DFT results

## Hf5 Sc1 Zr2 (Fmm2)
r²SCAN results
mean atoms-in-molecules (AIM) basin volume for Sc: 12.9 Å3
mean atoms-in-molecules (AIM) basin volume for Hf: 25.5 Å3
mean atoms-in-molecules (AIM) basin volume for Zr: 21.0 Å3

## Bi2 O12 Pd1 Se4 (P2₁/c)
r²SCAN results
elastic stiffness constant C46: -12.4 GPa

## C₁₅H₁₄N₂O₆ (P1̄)
HSE06 results
calculated band-gap energy: 3.03 eV

## Cr1 Mo2 V1 (P4/mmm)
r²SCAN results
unscreened Drude plasma energy: 6.83 eV
lowest plasmon energy: 11.16 eV
solar absorptance αs (opaque): 34 %
VLT (10 nm film): 12 %
bandwidth of hyperbolic dispersion: 0.00 eV
mean imaginary part of the interband dielectric function from 800 to 2500 nm: 40